At the PBE0-D3(BJ) level, the gas-phase reaction AuMe3(CNMe) → AuMe3 + CNMe (CNMe: methyl isocyanide) shows a d_reactant(Au-C), leaving ligand of 1.998 Å, a total Mayer-Wiberg bond order to the leaving ligand of 0.46, a compliance-based force constant of the bond that breaks of 197 N/m, a sum of Bader atomic charges over the leaving ligand in the reactant of 0.16 e and an electronic dissociation energy to unrelaxed fragments of 166 kJ mol⁻¹.